| compound | functional | remark | valence band offset E_v(film) − E_v(substrate) [eV] | conduction band offset E_c(film) − E_c(substrate) [eV] |
|---|---|---|---|---|
| Ga2AsP(100) [zincblende (110)] covered by YCrO3(001) | r²SCAN+rVV10 with HSE06 band edges | - | -1.87 | 0.80 |
| Fm-3m ScN(100) on P63mc GaN(10-10) | r²SCAN+rVV10 with HSE06 band edges | this method missed its lab check | 1.28 | -1.00 |